Calculated properties

Formula; Theory; Mg-C bond distance to the departing ligand in the reactant complex [Å]; Wiberg-Mayer bond order to the leaving group (total); Relaxed force constant of the bond that breaks [N/m]; q_Bader(LG), reactant (LG = leaving group) [e]; non-ZPE-corrected dissociation energy to fragments in their unrelaxed geometries [kJ mol⁻¹]
gas-phase reaction MgCp(CF3) → MgCp + CF3; PBE0-D3(BJ); 2.139; 0.48; 150; -0.82; 314
gas-phase reaction MgCpMe → MgCp + Me; PBE0-D3(BJ); 2.077; 0.61; 163; -0.76; 307
gas-phase reaction MgMe2 → MgMe + Me; PBE0-D3(BJ); 2.087; 0.49; 159; -0.78; 302
gas-phase reaction MgCp(iPr) → MgCp + iPr; PBE0-D3(BJ); 2.104; 0.57; 148; -0.74; 252